PET-OMat-S (machine-learned potential) run on RuCu4Ag4 in I4/mmm finished: shear modulus (Hill average) = 35.19 GPa, Young's modulus (Hill average) = 96.37 GPa, elastic constant C11 = 184.5 GPa, elastic constant C12 = 77.75 GPa, elastic constant C13 = 105.3 GPa, elastic constant C33 = 159.1 GPa
PET-OMat-S (machine-learned potential) run on ordered GaP0.25As0.25Sb0.5 in Cm finished: shear modulus (Hill average) = 31.91 GPa, Young's modulus (Hill average) = 79.65 GPa, Poisson's ratio (Hill average) = 0.248, Vickers hardness (empirical estimate) = 4.819 GPa, longitudinal speed of sound in a polycrystal = 4.367 km/s, transverse speed of sound in a polycrystal = 2.529 km/s
rVV10 run on COSe in R3m, in the COS lattice finished: shear modulus (Hill average) = 7.83 GPa, Young's modulus (Hill average) = 20.34 GPa, elastic constant C11 = 22.84 GPa, elastic constant C12 = 10.91 GPa, elastic constant C13 = 5.66 GPa
r2SCAN run on ordered Mg0.5Hg0.5S0.75Te0.25 in R3m finished: shear modulus (Hill average) = 16.07 GPa, Young's modulus (Hill average) = 43.68 GPa, elastic constant C11 = 79.69 GPa, elastic constant C12 = 40.36 GPa, elastic constant C13 = 34.86 GPa, elastic constant C33 = 84.64 GPa
SevenNet-l3i5 (machine-learned potential) run on Hf3Pt2CoAl3 in P-62m finished: shear modulus (Hill average) = 18.52 GPa, Young's modulus (Hill average) = 53.38 GPa, elastic constant C11 = 180.2 GPa, elastic constant C12 = 138.5 GPa, elastic constant C13 = 146.6 GPa, elastic constant C33 = 150.5 GPa
PBEsol run on LiC2Se2 in C2/m finished: shear modulus (Hill average) = 4.83 GPa, Young's modulus (Hill average) = 13.22 GPa, Poisson's ratio (Hill average) = 0.367, longitudinal speed of sound in a polycrystal = 2.729 km/s, transverse speed of sound in a polycrystal = 1.252 km/s, elastic Debye temperature = 153.9 K
PET-OMAD-S (machine-learned potential) run on Cu5Zn4Pb in P4/mmm finished: shear modulus (Hill average) = 10.20 GPa, Young's modulus (Hill average) = 29.58 GPa, elastic constant C11 = 112.1 GPa, elastic constant C12 = 106.8 GPa, elastic constant C13 = 83.84 GPa, elastic constant C33 = 125.7 GPa
PET-OMat-S (machine-learned potential) run on CsUAuS3 in Cmcm finished: shear modulus (Hill average) = 17.27 GPa, Young's modulus (Hill average) = 43.08 GPa, Poisson's ratio (Hill average) = 0.247, longitudinal speed of sound in a polycrystal = 2.806 km/s, transverse speed of sound in a polycrystal = 1.627 km/s, elastic Debye temperature = 176.7 K
PET-OMat-S (machine-learned potential) run on ordered Mg0.4Cd0.4Zn0.2Se in Imm2 finished: shear modulus (Hill average) = 17.67 GPa, Young's modulus (Hill average) = 47.05 GPa, Poisson's ratio (Hill average) = 0.332, longitudinal speed of sound in a polycrystal = 3.969 km/s, transverse speed of sound in a polycrystal = 1.993 km/s, elastic Debye temperature = 220.8 K
MACE-MPA-0 (machine-learned potential) run on Cu4ZrSnSe6 in Cm finished: shear modulus (Hill average) = 12.22 GPa, Young's modulus (Hill average) = 33.94 GPa, Poisson's ratio (Hill average) = 0.389, longitudinal speed of sound in a polycrystal = 3.517 km/s, transverse speed of sound in a polycrystal = 1.499 km/s, elastic Debye temperature = 175.2 K
PBEsol run on ScSeTe in P-1 finished: shear modulus (Hill average) = 24.29 GPa, Young's modulus (Hill average) = 62.11 GPa, Poisson's ratio (Hill average) = 0.279, longitudinal speed of sound in a polycrystal = 3.795 km/s, transverse speed of sound in a polycrystal = 2.102 km/s, elastic Debye temperature = 237.4 K
MACE-MPA-0 (machine-learned potential) run on Mg2CuInSe4 in P1, P1 site ordering, fraction of unlike pairs = 54% finished: shear modulus (Hill average) = 15.92 GPa, Young's modulus (Hill average) = 42.62 GPa, highest zone-centre vibration of the computed cell = 294.4 cm⁻¹, energy relative to the Cm order with 46% unlike pairs = 16.78 meV/atom, Poisson's ratio (Hill average) = 0.339, longitudinal speed of sound in a polycrystal = 3.899 km/s